Crystal  Symmetry  Functional  Phonon-limited basal-plane resistivity at room temperature [μΩ-cm]  c-axis electron-phonon resistivity at room temperature [μΩ-cm]  Electron-phonon coupling constant λ  Mean free path of electrons at room temperature [nm]
HfNb₃Ti₂N₆  P3m1  r2SCAN meta-GGA  90.58  165.7  0.668  3.132